Calculated properties

Within one-shot HSE06 on r2SCAN+rVV10 orbitals and geometries, a Pca2_1 HfO₂ (100) slab in vacuum (2 cation layers) (polarization along c, H₂O adsorbed on both sides, 2 per side per 25 Å² surface cell) (remark: the same calculation in r2SCAN+rVV10 missed its lab check; rough, as the bare film leaves this phase) is found to have an E_ads per H₂O on the clean slab (negative if exothermic) of -1.007 eV.